DFT results

* C$_{38}$H$_8$F$_{20}$Mo$_2$N$_2$O$_8$ (P-1, no. 2): DFT-HSE06 computed band-gap energy 1.93 eV
* CuPd$_2$Co (R3m, no. 160): DFT-r2SCAN saturation magnetic polarisation J$_s$ 0.54 T, spin polarization at E$_F$ -67 %
* C$_{12}$H$_{12}$Cl$_4$CuN$_2$ (P-1, no. 2): DFT-HSE06 computed band-gap energy 2.39 eV
* GdBi (Fm-3m), 155Gd Mössbauer spectrum: r²SCAN+rVV10 Gd Mössbauer isomer shift with respect to a source in SmPd$_3$ 0.57 mm/s, quadrupole coupling eQV_zz at the Gd site -0.10 mm/s, V$_{zz}$(Gd) -0.24 ×10²¹ V/m², η$_Q$(Gd) 0.00
* BiAgP$_2$O$_7$ (P2$_1$/c, no. 14): r²SCAN shifted to the HSE06 gap direct-transition absorption onset at α = 1 × 10⁴ cm⁻¹ 5.04 eV, computed energy difference ΔE (absorption onset minus band gap) 0.26 eV, direct-transition absorption onset at α = 10 × 10⁴ cm⁻¹ 6.20 eV, optical absorption coefficient for vertical transitions at a wavelength of 589 nm 0.00 per μm, maximum theoretical PV efficiency for a 0.5-micrometer-thick absorber (direct absorption only) 0.0 %
* AuNi$_3$N (Pm-3m, no. 221), 197Au Mössbauer resonance: DFT-r2SCAN ΔE$_Q$(Au) 0.00 mm/s
* Ir$_4$Ca$_2$Ge$_3$Si (P-4m2, no. 115): DFT-r2SCAN N(E$_F$) including spin-orbit coupling 0.39 per eV per atom
* BaLaRh (R-3m): r²SCAN+rVV10 volume-normalised absorption cross-section of a small spherical particle in water over 400–700 nm 18 μm²/μm³, volume-normalised absorption cross-section of a small spherical particle in water over 700–1350 nm 7.8 μm²/μm³